Simulation summary

| formula | case | functional | remark | result |
|---|---|---|---|---|
| amorphous multicomponent oxide with In, Ga and Zn cations in a mole ratio of 1:2:1 | In atom (bonded to 5 O; 3.12 Å from the defect) at an O vacancy (charge +2; the missing O was bonded to 2 In, 1 Ga and 1 Zn; nearest metals Ga at 2.1 Å, In at 2.3 Å, Zn at 2.6 Å, In at 3.1 Å and Zn at 3.3 Å) | r2SCAN meta-GGA | such values missed their lab check, which had only other elements; a learned potential made the glass | ¹¹⁵In C_Q -357 MHz; asymmetry parameter η of the electric field gradient tensor 0.49 |
| non-crystalline In-Ga oxide of metal composition In:Ga = 2:1 | In atom (bonded to 5 O at 2.08 to 2.27 Å), defect-free, quenched sample 7 | HSE06 on r²SCAN geometries | such values missed their lab check, which had only other elements; a learned potential made the glass | ¹¹⁵In C_Q -148 MHz |
| amorphous multicomponent oxide with In, Ga and Zn cations in a mole ratio of 2:1:3 | In atom (bonded to 4 O and 1 H; to 5 O without the defect; 1.91 Å from the defect) at an O vacancy holding one H (charge +1; as H on metal; the missing O was bonded to 1 In and 2 Zn; nearest metals Zn at 1.8 Å, In at 2.0 Å, Zn at 2.6 Å, Zn at 3.4 Å and Zn at 3.4 Å) | HSE06 on r²SCAN geometries | such values missed their lab check, which had only other elements; a learned potential made the glass | ¹¹⁵In C_Q -332 MHz |
| amorphous multicomponent oxide with In, Ga and Zn cations in a mole ratio of 4:1:1 | In atom (bonded to 5 O; 3.37 Å from the defect) at an O vacancy with one H 4.1 Å away (charge -1; as H on metal; the missing O was bonded to 3 In and 1 Ga; the metals nearest to the vacant site are In at 1.6 Å, In at 1.7 Å, In at 2.5 Å, In at 3.3 Å and In at 3.4 Å) | HSE06 on r²SCAN geometries | such values missed their lab check, which had only other elements; a learned potential made the glass; it may ionize in a larger cell; metals trap two of the electrons, and in HSE06 such forms are almost never as stable as charge +1 | ¹¹⁵In C_Q 187 MHz |
| non-crystalline In-Ga oxide of metal composition In:Ga = 1:1 | In atom (bonded to 6 O; 3.10 Å from the defect) at an O vacancy holding two H (charge 0; as two H on metals; the missing O was bonded to 2 In and 1 Ga; nearest metals Ga at 1.7 Å, In at 2.2 Å, In at 2.2 Å, In at 3.6 Å and Ga at 3.7 Å) | LAK on r²SCAN geometries | such values missed their lab check, which had only other elements; a learned potential made the glass | ¹¹⁵In C_Q 204 MHz |
| non-crystalline In-Zn oxide of metal composition In:Zn = 2:1 | In atom (bonded to 5 O; 3.26 Å from the defect) at an O vacancy (charge +2; the missing O was bonded to 1 In and 3 Zn; nearest metals Zn at 1.8 Å, Zn at 2.0 Å, In at 2.7 Å, Zn at 2.7 Å and In at 3.3 Å) | LAK on r²SCAN geometries | such values missed their lab check, which had only other elements; a learned potential made the glass | ¹¹⁵In C_Q 258 MHz |
| amorphous multicomponent oxide with In, Ga and Zn cations in a mole ratio of 3:2:1 | In atom (bonded to 5 O at 2.03 to 2.28 Å), defect-free, quenched sample 8 | HSE06 on r²SCAN geometries | such values missed their lab check, which had only other elements; a learned potential made the glass | ¹¹⁵In C_Q 271 MHz |
| amorphous multicomponent oxide with In, Ga and Zn cations in a mole ratio of 5:1:3 | In atom (bonded to 5 O at 2.06 to 2.22 Å), defect-free, quenched sample 6 | r2SCAN meta-GGA | such values missed their lab check, which had only other elements; a learned potential made the glass | ¹¹⁵In C_Q -178 MHz; asymmetry parameter η of the electric field gradient tensor 0.66 |
| amorphous multicomponent oxide with In, Ga and Zn cations in a mole ratio of 5:1:6 | In atom (with a share of the trapped electrons; neighbours O at 2.20, 2.20, 2.21 and 2.60 Å; nearest metal In at 3.06 Å; 1.67 Å from the defect) at an O vacancy (charge 0; the missing O was bonded to 2 In and 2 Zn; nearest metals In at 1.7 Å, Zn at 1.7 Å, In at 2.4 Å, Zn at 2.7 Å and Zn at 3.1 Å) | r2SCAN meta-GGA | such values missed their lab check, which had only other elements; a learned potential made the glass | ¹¹⁵In C_Q -260 MHz; asymmetry parameter η of the electric field gradient tensor 0.66 |
| amorphous multicomponent oxide with In, Ga and Zn cations in a mole ratio of 3:1:1 | In atom (bonded to 5 O; 3.83 Å from the defect) at interstitial H (charge -1; as H on metal; nearest metals In at 1.9 Å, In at 2.0 Å, Zn at 2.7 Å, Ga at 2.9 Å and In at 3.4 Å) | r2SCAN meta-GGA | such values missed their lab check, which had only other elements; a learned potential made the glass; usually not the lowest form at this charge | ¹¹⁵In C_Q 117 MHz; asymmetry parameter η of the electric field gradient tensor 0.21 |
| amorphous multicomponent oxide with In, Ga and Zn cations in a mole ratio of 2:3:1 | In atom (bonded to 5 O at 2.08 to 2.27 Å), defect-free, quenched sample 7 | HSE06 on r²SCAN geometries | such values missed their lab check, which had only other elements; a learned potential made the glass | ¹¹⁵In C_Q 336 MHz |
| non-crystalline In-Zn oxide of metal composition In:Zn = 5:1 | In atom (bonded to 5 O; 3.37 Å from the defect) at interstitial H (charge +1; as a hydroxyl; nearest metals In at 2.6 Å, In at 2.6 Å, In at 2.6 Å, In at 2.8 Å and In at 3.4 Å) | LAK on r²SCAN geometries | such values missed their lab check, which had only other elements; a learned potential made the glass; the sign means little, as η is near 1 | ¹¹⁵In C_Q -189 MHz |
| amorphous In2O3 | In atom (bonded to 6 O; 2.58 Å from the defect) at interstitial H (charge -1; as a hydroxyl; nearest metals In at 2.5 Å, In at 2.6 Å, In at 2.7 Å, In at 2.8 Å and In at 2.9 Å) | LAK on r²SCAN geometries | such values missed their lab check, which had only other elements; a learned potential made the glass; it may ionize in a larger cell; metals trap two of the electrons, and in HSE06 such forms are almost never as stable as charge +1; includes a lasting rearrangement of the glass | ¹¹⁵In C_Q 285 MHz |
| non-crystalline In-Zn oxide of metal composition In:Zn = 1:5 | In atom (bonded to 5 O at 2.10 to 2.21 Å), defect-free, quenched sample 4 | HSE06 on r²SCAN geometries | such values missed their lab check, which had only other elements; a learned potential made the glass | ¹¹⁵In C_Q 279 MHz |
| non-crystalline In-Ga oxide of metal composition In:Ga = 1:2 | In atom (bonded to 5 O at 2.04 to 2.34 Å), defect-free, quenched sample 7 | r2SCAN meta-GGA | such values missed their lab check, which had only other elements; a learned potential made the glass | ¹¹⁵In C_Q -287 MHz; asymmetry parameter η of the electric field gradient tensor 0.45 |
| non-crystalline In-Ga oxide of metal composition In:Ga = 3:1 | In atom (bonded to 7 O; 3.88 Å from the defect) at interstitial H (charge -1; as H on metal; nearest metals Ga at 1.6 Å, Ga at 2.9 Å, In at 2.9 Å, In at 3.0 Å and Ga at 3.2 Å) | HSE06 on r²SCAN geometries | such values missed their lab check, which had only other elements; a learned potential made the glass; usually not the lowest form at this charge | ¹¹⁵In C_Q 204 MHz |
| amorphous In-Ga-Zn oxide (In:Ga:Zn = 2:1:2) | In atom (bonded to 5 O at 2.09 to 2.26 Å), defect-free, quenched sample 7 | HSE06 on r²SCAN geometries | such values missed their lab check, which had only other elements; a learned potential made the glass | ¹¹⁵In C_Q 146 MHz |
| non-crystalline In-Zn oxide of metal composition In:Zn = 1:3 | In atom (bonded to 6 O at 2.05 to 2.43 Å), defect-free, quenched sample 6 | HSE06 on r²SCAN geometries | such values missed their lab check, which had only other elements; a learned potential made the glass; the sign means little, as η is near 1 | ¹¹⁵In C_Q -218 MHz |
| amorphous multicomponent oxide with In, Ga and Zn cations in a mole ratio of 2:1:1 | In atom (bonded to 5 O; 2.60 Å from the defect) at interstitial H (charge -1; as H on metal; nearest metals Ga at 1.6 Å, In at 2.6 Å, Ga at 2.7 Å, Zn at 2.7 Å and Ga at 2.8 Å) | LAK on r²SCAN geometries | such values missed their lab check, which had only other elements; a learned potential made the glass; usually not the lowest form at this charge | ¹¹⁵In C_Q -267 MHz |
| amorphous In-Zn oxide (In:Zn = 1:2) | In atom (bonded to 5 O; to 6 O without the defect; 2.65 Å from the defect) at an O vacancy holding one H (charge +1; as H on metal; the missing O was bonded to 3 In and 2 Zn; nearest metals Zn at 1.9 Å, In at 2.1 Å, In at 2.5 Å, In at 2.7 Å and Zn at 2.7 Å) | HSE06 on r²SCAN geometries | such values missed their lab check, which had only other elements; a learned potential made the glass | ¹¹⁵In C_Q 307 MHz |
| amorphous phase of InGaZnO4 (270 K/ps quench) | In atom (bonded to 5 O; 3.24 Å from the defect) at an O vacancy with one H 2.1 Å away (charge -1; as H on metal; the missing O was bonded to 1 Ga and 3 Zn; the metals nearest to the vacant site are Ga at 1.7 Å, Zn at 1.8 Å, Zn at 2.0 Å, Zn at 2.6 Å and Zn at 2.7 Å) | r2SCAN meta-GGA | such values missed their lab check, which had only other elements; a learned potential made the glass; it may ionize in a larger cell; metals trap two of the electrons, and in HSE06 such forms are almost never as stable as charge +1; includes a lasting rearrangement of the glass | ¹¹⁵In C_Q -141 MHz; asymmetry parameter η of the electric field gradient tensor 0.52 |
| amorphous multicomponent oxide with In, Ga and Zn cations in a mole ratio of 4:2:3 | In atom (bonded to 4 O; 3.45 Å from the defect) at an O vacancy (charge +2; the missing O was bonded to 2 In, 1 Ga and 1 Zn; nearest metals In at 2.1 Å, Zn at 2.3 Å, Ga at 2.5 Å, In at 2.7 Å and In at 3.4 Å) | r2SCAN meta-GGA | such values missed their lab check, which had only other elements; a learned potential made the glass | ¹¹⁵In C_Q -116 MHz; asymmetry parameter η of the electric field gradient tensor 0.74 |
| non-crystalline In-Zn oxide of metal composition In:Zn = 1:1 | In atom (bonded to 5 O and 1 H; to 6 O without the defect; 2.03 Å from the defect) at an O vacancy holding two H (charge +2; as one H on metal and a hydroxyl; the missing O was bonded to 3 In and 1 Zn; nearest metals Zn at 1.8 Å, In at 2.2 Å, In at 2.3 Å, In at 2.8 Å and In at 3.0 Å) | HSE06 on r²SCAN geometries | such values missed their lab check, which had only other elements; a learned potential made the glass | ¹¹⁵In C_Q 241 MHz |
| amorphous multicomponent oxide with In, Ga and Zn cations in a mole ratio of 10:1:1 | In atom (bonded to 5 O; to 6 O without the defect; 2.17 Å from the defect) at an O vacancy (charge 0; the missing O was bonded to 3 In; nearest metals In at 2.1 Å, In at 2.2 Å, In at 2.8 Å, In at 3.6 Å and In at 3.6 Å) | r2SCAN meta-GGA | such values missed their lab check, which had only other elements; a learned potential made the glass; it may ionize in a larger cell; includes a lasting rearrangement of the glass | ¹¹⁵In C_Q 251 MHz; asymmetry parameter η of the electric field gradient tensor 0.10 |